Simulation summary

compound & case & functional & remark & result \\
\hline
(001) rs-MgO/rs-BeO SL & layers alternately 2 and 2 cation planes thick, unstressed cell, SG P4/nmm & DD-PBE0 on r2SCAN+rVV10 geometries & not checked against measurements; the rock-salt cell is probably only metastable; the structure is a saddle, not a minimum & calculated band-gap energy 8.18 eV \\
low-density a-InGaZnO4 model with ρ = 4.75 g·cm⁻³ & Ga atom (bonded to 4 O at 1.77 to 1.88 Å), defect-free quenched configuration #7 & r2SCAN with semicore states & such values missed their lab check; a learned potential made the glass & C_Q(⁷¹Ga) -24.6 MHz \\